With GGA-PBEsol, we obtain for GeSi7 in Pmm2 a cell parameter a of 3.863 Å, a b of 7.726 Å, a unit-cell parameter c of 5.446 Å, a crystal density of 2.750 g cm⁻³ and an average nearest-neighbor distance of 2.355 Å.
With r²SCAN, we obtain for TiCu2Al in P4mm a cell parameter a of 2.914 Å, a unit-cell parameter c of 6.393 Å, a crystal density of 6.176 g cm⁻³ and an average nearest-neighbor distance of 2.536 Å.
Calculations on SrPbS2 in R-3m with r²SCAN yield a cell parameter a of 4.255 Å, a unit-cell parameter c of 20.89 Å, a crystal density of 5.458 g cm⁻³ and an average nearest-neighbor distance of 3.007 Å.
Calculations on GaAl4N5 in I4/m with r²SCAN yield a cell parameter a of 6.446 Å, a unit-cell parameter c of 4.073 Å, a crystal density of 4.861 g cm⁻³, an average nearest-neighbor distance of 2.010 Å, a minimum first-shell distance around Ga of 2.037 Å and a longest Ga bond length in the first coordination shell of 2.081 Å.
Calculations on NiAs-type aluminum arsenide (+2% uniaxial strain along [0001]) with r²SCAN yield a cell parameter a of 3.738 Å, a unit-cell parameter c of 6.020 Å, a crystal density of 4.646 g cm⁻³, an average nearest-neighbor distance of 2.631 Å, a minimum first-shell distance around Al of 2.631 Å and a longest Al bond length in the first coordination shell of 2.631 Å. In experiments on unstrained AlAs (zincblende, F-43m), the density is 3.7 g/cm³ (298 K).
With HSE, we obtain for silver phosphate (Ag3PO4) in P-3m1 (+0.5% uniaxial strain along [11-20]) a cell parameter a of 6.830 Å, a unit-cell parameter c of 5.734 Å, a crystal density of 5.980 g cm⁻³, an average nearest-neighbor distance of 1.813 Å, a minimum first-shell distance around Ag of 2.260 Å and a longest Ag bond length in the first coordination shell of 2.674 Å. Measurements on unstrained Ag3PO4 (cubic, P-43n) find a density of 6.37 g/cm³ (298 K).
Calculations on NaAgC2 in P4/mmm with HSE yield a cell parameter a of 3.786 Å, a unit-cell parameter c of 5.328 Å, a crystal density of 3.367 g cm⁻³ and an average nearest-neighbor distance of 1.817 Å.
Calculations on B2 cesium iodide with r²SCAN yield a cell parameter a of 4.614 Å, a crystal density of 4.393 g cm⁻³, an average nearest-neighbor distance of 3.996 Å, a minimum first-shell distance around Cs of 3.996 Å and a longest Cs bond length in the first coordination shell of 3.996 Å. Measurements on it find a = 4.57 Å (CsCl type, 298 K) and a density of 4.52 g/cm³ (CsCl structure, 295 K).
Calculations on Mg2SeTe in R-3m (at 4 GPa) with r²SCAN yield a cell parameter a of 3.955 Å, a unit-cell parameter c of 19.40 Å, a crystal density of 4.838 g cm⁻³, an average nearest-neighbor distance of 2.767 Å, a minimum first-shell distance around Te of 2.864 Å and a longest Te bond length in the first coordination shell of 2.864 Å.
Calculations on Al2NP in Pmn21 (+1.5% biaxial strain in the (001) plane) with r²SCAN yield a cell parameter a of 3.476 Å, a b of 6.263 Å, a unit-cell parameter c of 5.487 Å, a crystal density of 2.751 g cm⁻³, an average nearest-neighbor distance of 2.030 Å and a minimum first-shell distance around Al of 1.929 Å.
Calculations on LaCuS2 in P3m1 with r²SCAN yield a cell parameter a of 4.104 Å, a unit-cell parameter c of 6.239 Å, a crystal density of 4.863 g cm⁻³, an average nearest-neighbor distance of 2.460 Å, a minimum first-shell distance around Cu of 2.284 Å and a longest Cu bond length in the first coordination shell of 2.464 Å. When LaCuS2 (monoclinic, P21/c) is measured, the density is 5.3 g/cm³ (single crystal, X-ray density).
With GGA-PBEsol, we obtain for Ga2Al2N3P in P3m1 (+0.8% uniaxial strain along [1-100]) a cell parameter a of 3.306 Å, a unit-cell parameter c of 10.93 Å, a crystal density of 4.295 g cm⁻³, an average nearest-neighbor distance of 1.982 Å, a minimum first-shell distance around P of 2.210 Å and a longest P bond length in the first coordination shell of 2.378 Å.